DFT results

Nb6Fe8Ni8Si7 (Fm-3m, #225) by DFT (PBE) => highest spin moment of any atom 0.320 μB
Pt2CuAl (P4/mmm, #123), ε_[001] = +3.6%, uniaxial by DFT (PBEsol) => wavenumber of the lowest-lying optical phonon at the Brillouin zone centre (negative if imaginary) 86.85 cm-1